Calculated properties

Formula & Symmetry & System & Theory & Result \\
\hline
Sc2SbTe3 & P21/m & - & r²SCAN+rVV10 & cell volume per atom 30 Å^3/atom \\
Al8Co2Mn & Cmmm & - & r²SCAN & formation energy from the elements -0.2 eV atom⁻¹ \\
MnNaK2H6 & P-3m1 & - & r²SCAN & incompressibility 14 GPa \\
SrInAlO4 & C2/c & - & r²SCAN & formation energy from the elements -2.8 eV atom⁻¹ \\
Mo2Nb3C & C2/m & - & r²SCAN & density 8.79 g/cc; energy above the convex hull of competing phases 48 meV atom⁻¹; cohesive energy per atom 6.67 eV atom⁻¹; N(EF) 0.48 per eV per atom \\
Ta4Sn2MnLi2S9 & R3m & - & r²SCAN+rVV10 & largest site-resolved magnetic moment 3.84 μB; saturation magnetization 0.00 T; magnitude of the spin polarization at the Fermi level 0.00 %; E(lowest non-FM order) − E(FM) -298 meV per magnetic atom \\
Cu4Mn2Ba3As2Te4 & I4/mmm & - & r²SCAN+rVV10 & E(lowest non-FM order) − E(FM) -426 meV per magnetic atom \\
Co8B & Fm-3m & (210) surface & r²SCAN & electron work function 4.4 eV \\
WO2 & P63/mmc & - & r²SCAN+rVV10 & net magnetization 0.0 Bohr magnetons per atom \\
SnBaSb2S6 & C2/c & - & r²SCAN & formation energy from the elements -0.8 eV atom⁻¹ \\
Pd5Ni3 & P4/mmm & - & r²SCAN & net magnetization 0.6 Bohr magnetons per atom \\
Rh2Mn2S5 & Pca21 & - & r²SCAN+rVV10 & net magnetization 0.0 Bohr magnetons per atom \\
Ni3GeS5 & P63mc & - & r²SCAN+rVV10 & cell volume per atom 17 Å^3/atom \\
PtRhMn2 & I4/mmm & - & r²SCAN & net magnetization 0.0 Bohr magnetons per atom \\
ScAlO3 perovskite & Pnma & - & HSE06 & calculated bandgap 4.6 eV \\
CuNi3Mn4As4 & P-43m & - & r²SCAN & net magnetization 1.4 Bohr magnetons per atom \\
Ga9Ni8Mg17O17 & P4/mmm & - & r²SCAN & density 5.62 g/cc; energy above the convex hull of competing phases 61 meV atom⁻¹; cohesive energy per atom 4.81 eV atom⁻¹; N(EF) 0.13 per eV per atom \\
MoIr3O8 & Immm & - & r²SCAN & formation energy from the elements -1.2 eV atom⁻¹ \\
Sn2Ga2O5 & P21/c & - & r²SCAN+rVV10 & cell volume per atom 13 Å^3/atom \\
V5Fe10Ga4Si & I4/m & - & r²SCAN & cell volume per atom 12 Å^3/atom \\
Mn3Nb2Te & C2 & - & r²SCAN & net magnetization 0.0 Bohr magnetons per atom \\
SnZn3Ti2 & Pm & - & r²SCAN & net magnetization 0.0 Bohr magnetons per atom \\
Cs13Fe17O32 & I-4 & - & r²SCAN+U & density 4.74 g/cc; energy above the convex hull of competing phases 64 meV atom⁻¹ \\
Sn2O & P-1 & - & r²SCAN+rVV10 & calculated bandgap 0.0 eV \\